DFT results

DFT-r2SCAN run on beta-Si₃N₄, Mg replacing Si (Mg(Si)) finished: minimum Mg–N interatomic distance in charge state -1 = 1.92 Å, off-centre displacement of the Mg atom at charge -1 = 0.09 Å, minimum Mg–N interatomic distance in charge state -2 = 1.94 Å, off-centre displacement of the Mg atom at charge -2 = 0.07 Å
DFT-r2SCAN run on InAl7N8 (Cm), Mg on In's site, an ordered alloy finished: minimum Mg–N interatomic distance in charge state 0 = 1.98 Å, off-centre displacement of the Mg atom at charge 0 = 0.05 Å, minimum Mg–N interatomic distance in charge state -1 = 2.01 Å, off-centre displacement of the Mg atom at charge -1 = 0.02 Å